Computed values

| crystal | space group | case | method | remark | result |
|---|---|---|---|---|---|
| BaAgSn | P213 | (001) surface, 14.5 Å film | SevenNet-0 (machine-learned potential) | - | surface energy 0.42 J/m2 |
| Co4Nb3Si4Ta | Pmm2 | - | DFT-HSE06 | doubtful | formation energy -0.38 eV/atom |
| TiRu2Si | Fm-3m | (110) surface, 10.5 Å film | optB88-vdW | - | density of states within about 0.2 eV of the Fermi level 0.420 states/eV per atom |
| Pb3SeSnTe3 | P4mm | S on the Te site (next to 6 Pb), 1 out of 12 | HISS | - | calculated widest gap near the Fermi level 0.375 eV; calculated gap between filled and empty levels 0.375 eV |